Calculated properties

1. Bi2Ge3Se6 (space group Cm, No. 8), element: Ge: r2SCAN+D4 electric field gradient Vzz at the Ge site -4.00 10²¹ V/m², EFG asymmetry parameter η at Ge 0.21, quadrupole coupling of ⁷³Ge 18.95 MHz, frequency of ⁷³Ge's highest NQR line 3.15 MHz
2. SrOs2O6 (space group P-31m, No. 162), temperature: 300, grain: 50: Boltzmann equation in r2SCAN average relative linewidth ⟨Γ/ω⟩ at room temperature from the r2SCAN phonon Boltzmann equation 1.25 %, relative coherence contribution to the lattice thermal conductivity at room temperature (BTE, r2SCAN) 2.65 %